Formula  System  Theory  Remark  Adsorption energy before reaction (negative if bound) [eV]  Reaction energy (from the separated reactants to the product) [eV]
α-cristobalite SiO₂ cut along the (101) plane and hydroxylated to 4.9 Q³ Si–OH groups per nm²  etch step (*O)3SiF + CF2(g) → (*O)2SiF-CF2-*O (CF2 inserting into the Si-O back bond), periodic slab with a lateral area of 1.63 nm²  rev-vdW-DF2//r2SCAN+rVV10  not checked against measurements  -0.40  -0.74
Si(100) 2×1 with both atoms of every dimer bearing one Cl  etch step (*Si)2(*SiCl)SiCl + HCl(g) → (*Si)(*SiCl)SiCl2 + *SiH (HCl breaking the Si-Si back bond), lateral cell area of 1.18 nm²  HSE06-D3(BJ)//r2SCAN+rVV10  not checked against measurements  -0.16  0.21